Simulation summary

β-Si3N4(0001) with 6.0 NH2 and 6.0 NH per nm², reaction N-H* + SiH2(NEt2)2 → N-SiH2(NEt2)* + HNEt2 (first ligand exchange), 1.50 nm² cell by RPBE//r2SCAN+rVV10 (remark: not checked against measurements) -> adsorption energy before reaction (negative if bound) 0.38 eV, reaction energy (from the separated reactants to the separated products) 0.00 eV, reaction energy (from the separated reactants to the separated products, at the best site found) 0.02 eV, reaction energy (from the separated reactants to the adsorbed products, before desorption) 0.33 eV, desorption energy of the gaseous product -0.34 eV
bare (-111) surface of monoclinic HfO2, surface Hf atom (bonded to 6 O, and to N of the adsorbate; 0.8 Å below the adsorbate-free surface's top heavy atom; one of 2 alike) beside intact adsorbed HfCp(NMe2)3, coverage 0.76 per nm² by r2SCAN+rVV10 -> shortest bond length Hf-O 2.08 Å, longest bond length Hf-O 2.25 Å, bond length Hf-N (to the adsorbate) 2.29 Å
H2S adsorbed on GaN(0001), with H on three in four of the top Ga atoms, coverage 0.95 per nm², intact by RPBE-D3//r2SCAN+rVV10 (remark: not checked against measurements; the slab has an unscreened polarization field) -> adsorption energy (negative if bound) -1.14 eV
an O vacancy with added N near the interface of amorphous SiO2 on amorphous InGaZnO4, 2.2 Å into the amorphous InGaZnO4 from interface 1 by TASK (remark: one site in one model; shallow levels aren't counted; a nearby site is lower; a lower state of another sort isn't counted; includes a wider rearrangement of the stack) -> stable charge with the Fermi level at the VBM of amorphous InGaZnO4 4 e, stable charge with the Fermi level at the CBM of amorphous InGaZnO4 -1 e
oxygen vacancy (V_O) in amorphous indium zinc oxide with In:Zn = 1:1, mean over samples, Fermi level at the conduction band minimum, against ½O2 by HISS (remark: a learned potential made the glass; not checked against measurements) -> lowest formation energy plus long-range migration barrier (charge +2) 3.83 eV
B-substituted wurtzite AlN (12.5% cation-site substitution), stress-free, one quasi-random Al42B6N48 cell by PBEsol -> static permittivity perpendicular to c (at fixed strain) 8.81, static permittivity along c (at fixed strain) 10.33
rutile MgF2 in P4_2/mnm, Al(i) defect, with the pure elements as reservoirs by r2SCAN with HSE06 band edges (remark: a lower state may be missing; an unsure finite-size correction; not checked against measurements) -> formation energy with Fermi level in mid gap -0.13 eV, most stable charge with Fermi level in mid gap 3 e
Cu in Fm-3m, under a constant hydrostatic pressure of 8 GPa, in tension along [100], other stresses relaxed, stress and strain counted from the hydrostatic state by r2SCAN (remark: past the first instability in r2SCAN) -> true tensile stress (at 25% tensile strain) 30.4 GPa, true tensile stress (at 27.5% tensile strain) 32.2 GPa, true tensile stress (at 30% tensile strain) 33.6 GPa, true tensile stress (at 32.5% tensile strain) 34.7 GPa, true tensile stress (at 35% tensile strain) 35.4 GPa, true tensile stress (at 37.5% tensile strain) 35.8 GPa
Al5Mo in R-3c, randomly placed Al vacancies, 6.2 per 100 lattice sites, or 8% of the Al sites by PBEsol (remark: many defects may have changed form on relaxing) -> shortest distance from Mo to the nearest Mo 4.64 Å, shortest distance from Mo to the nearest Al 2.54 Å, shortest distance from Al to the nearest Al 2.56 Å
gaseous GaHI2, name: hydridodiiodogallium by B2GP-PLYP-D3(BJ)//ωB97X-D3(BJ) (remark: not checked against measurements; probably a little low, as the bonds to iodine come out too short) -> vertical electron affinity 0.41 eV, anion vertical detachment energy 2.46 eV
gaseous CFCOH by PBE0-D3(BJ) -> dipole moment 1.94 D, HOMO energy -7.25 eV, computed HOMO-LUMO gap 6.72 eV, zero-point energy 66.4 kJ/mol, standard entropy at 298 K 272 J/(mol K)
the gas-phase reaction Ir(allyl)(C2H4)2 → Ir(allyl)(C2H4) + C2H4 by a collision-limit estimate on PBE0-D3(BJ) (remark: not checked against measurements) -> log10 of an upper bound on the high-pressure rate constant in s⁻¹ (200 °C) 1.3, log10 of an upper bound on the high-pressure rate constant in s⁻¹ (300 °C) 4.3, log10 of an upper bound on the high-pressure rate constant in s⁻¹ (400 °C) 6.4